Simulation summary

Task: estimate the DFT-r2SCAN result for Ag_i in andalusite-type Al2GeO5.
Answer: binding energy of one added Ag atom -2.77 eV, volume that one added Ag atom takes up 3.8 Å³ and change of the cell's net moment with one Ag atom added 1 μB

Task: estimate the DFT-r2SCAN result for interstitial Ag in monoclinic Dy2O3 (C2/m) (remark: may include the filling of a band).
Answer: binding energy of one added Ag atom -5.54 eV

Task: estimate the DFT-r2SCAN result for Ag_i in beta-cadmium diphosphide (remark: may include the filling of a band).
Answer: binding energy of one added Ag atom -1.97 eV

Task: estimate the r2SCAN+rVV10 result for Ag_i in tetragonal magnesium mercury telluride (MgHg4Te5) (I-4m2) (remark: may include the filling of a band).
Answer: binding energy of one added Ag atom -1.13 eV

Q: What does DFT-r2SCAN give for Ag_i in orthorhombic MgPt5 intermetallic (Cmmm) (remark: with one Pt atom pushed out of its site, with the framework broken)?
A: The binding energy of one added Ag atom is -5.18 eV.

Task: estimate the DFT-r2SCAN result for interstitial Ag in Sc4C3 (I-43d) (remark: with the framework broken).
Answer: binding energy of one added Ag atom -5.64 eV

Task: estimate the DFT-r2SCAN result for Ag_i in ZrCuSiAs-type LaMnAsO.
Answer: binding energy of one added Ag atom -3.38 eV, volume that one added Ag atom takes up 27.1 Å³ and change of the cell's net moment with one Ag atom added 0.00 μB

Q: What does DFT-r2SCAN give for Ag_i in triclinic barium hexatitanate (P-1) (remark: may include the filling of a band)?
A: The binding energy of one added Ag atom is -1.52 eV.